Computed values

Task: estimate the HSE06 result for LaTlS2 (space group R-3m).
Answer: calculated smallest valence-to-conduction band gap at the same k-point 3.262 eV and directional harmonic mean hole mass ⟨1/mh*⟩⁻¹ 0.379 m_e

Task: estimate the r2SCAN+rVV10 result for TiMnTe4 (space group P-3m1).
Answer: formation energy from the elements -0.62 eV atom⁻¹